DFT results

With GAM, we obtain for the (001) facet of Ca$_4$IrZn (C2/c, #15) (thickness t = 8.2 Å) a work function of 2.85 eV. Calculations on the (110) surface of TiTaFeCo (F-43m) (8.4 Å film) with r2SCAN+rVV10 (remark: doubtful) yield a density of states within about 0.2 eV of the Fermi level of 0.733 states/eV per atom, a spin polarisation near the Fermi level of 14.39 % and a largest spin moment on one atom of 1.570 μB. With HSE06, we obtain for the (101) surface of CaScAu4 (P4/mmm) (13.3 Å film) (remark: doubtful: it includes the strain energy of another functional's geometry) a surface energy of 1.14 J/m². Calculations on the (100) surface of MgPdAu6 (I4/mmm) (4.0 Å film) with r2SCAN yield a mean distance to the nearest neighbour of 2.777 Å, a distance between the film's outermost nuclei of 2.091 Å and a shortest distance between two atoms of 2.650 Å. Calculations on Si substituting for Ga (4-fold site) in Ga2Al4N3P3 (Cm) (1 in 4) with PBEsol yield a substitution energy of 0.36 eV. Calculations on La2TaNbO8 (C2) with PBEsol yield a volume of 13.5 Å³ per atom. Calculations on BeCdHgTe$_3$ (Cm, #8) with PBEsol yield a hole mass (harmonic mean over directions) of 0.159 m_e, a shear modulus (Hill average) of 19.42 GPa, a Young's modulus (Hill average) of 51.15 GPa, a Poisson's ratio (Hill average) of 0.317 and a longitudinal speed of sound in a polycrystal of 3.315 km/s. Calculations on the (100) surface of BaSrMgAs2 (Cmc21) (6.8 Å film) with PBEsol yield an ionization potential of 3.45 eV. Calculations on the (001) surface of Ba2Si (Pnma) (5.0 Å film) with r2SCAN yield an ionization potential of 1.75 eV. With mBEEF, we obtain for the (010) facet of Ti$_3$VC$_2$N$_2$ (C2/m, #12) (thickness t = 6.0 Å) a work function of 3.84 eV. Calculations on HfSi$_2$C$_3$ (P3m1, #156) with DD-RSH-CAM yield a calculated widest gap near the Fermi level of 1.745 eV and a calculated gap between filled and empty levels of 1.745 eV. Calculations on HfZr$_5$In$_8$ (Cmmm, #65) with WC (remark: doubtful: it includes the strain energy of another functional's geometry) yield an energy of mixing from Hf3In4 and Zr3In4 in the P4/mbm structure of -5.690 meV/atom.